{"formula": "trigonal Nb2Ta6Ti", "sg": "P-3m1, No. 164", "case": "(11-20) slab, slab thickness = 6.9 Å", "xc": "DFT-HSE06", "work function Φ [eV]": 4.9}
{"formula": "Au2AgIn", "sg": "I-4m2", "case": "(100) surface, 8.2 Å film", "xc": "DFT-r2SCAN", "work function Φ [eV]": 4.5}
{"formula": "orthorhombic SnTa2Se4", "sg": "Imm2, No. 44", "case": "(100) slab, slab thickness = 8.5 Å", "xc": "DFT-HSE06", "work function Φ [eV]": 4.3}
{"formula": "HfCo6Si6", "sg": "P6/mmm", "case": "(10-11) surface, 11.0 Å film", "xc": "r2SCAN+rVV10", "work function Φ [eV]": 5.1}
{"formula": "SnAgNi2", "case": "(100) thin film, approximately 9 Å in thickness, {0001}-oriented with respect to the parent hexagonal axes", "xc": "DFT-r2SCAN", "work function Φ [eV]": 4.7}
{"formula": "Zr3O2", "case": "(10-11) thin film, ≈12 Å thick, Zr → Hf substitution at the outermost Zr sites", "xc": "DFT-PBEsol", "work function Φ [eV]": 3.1}
{"formula": "CaFeC", "sg": "P4/nmm", "case": "(101) surface, 12.6 Å film", "xc": "HSE12s", "work function Φ [eV]": 3.8}
{"formula": "hexagonal SnZrScC", "sg": "P6_3mc, No. 186", "case": "(11-20) slab, slab thickness = 6.7 Å", "xc": "GAM", "work function Φ [eV]": 3.1}
{"formula": "orthorhombic CuNi6Fe5", "sg": "Cmmm, No. 65", "case": "(010) slab, slab thickness = 5.3 Å", "xc": "DFT-r2SCAN", "work function Φ [eV]": 4.7}
{"formula": "tetragonal Cu3Ag7", "sg": "P4/mmm, No. 123", "case": "(101) slab, slab thickness = 8.5 Å", "xc": "TASK", "work function Φ [eV]": 3.7}
{"formula": "tetragonal IrYSi3", "sg": "I4mm, No. 107", "case": "(100) slab, slab thickness = 4.2 Å", "xc": "DFT-r2SCAN", "work function Φ [eV]": 4.4}
{"formula": "hexagonal Hf2Se", "sg": "P6_3/mmc, No. 194", "case": "(10-10) slab, slab thickness = 11.8 Å", "xc": "DFT-PBEsol", "work function Φ [eV]": 4.0}
{"formula": "tetragonal GaLa5Se4", "sg": "I4/m, No. 87", "case": "(100) slab, slab thickness = 19.2 Å", "xc": "DFT-PBEsol", "work function Φ [eV]": 2.7}
{"formula": "Ti3FeIr2", "sg": "P4/mmm", "case": "(101) surface, 11.2 Å film", "xc": "TASK", "work function Φ [eV]": 3.0}
{"formula": "rhombohedral Au2MgCa", "sg": "R-3m, No. 166", "case": "(11-20) slab, slab thickness = 9.3 Å", "xc": "HSEsol", "work function Φ [eV]": 3.7}
{"formula": "Sc3NiAl3Si2", "sg": "P-62m", "case": "(10-10) surface, 17.0 Å film", "xc": "vdW-DF2", "work function Φ [eV]": 3.7}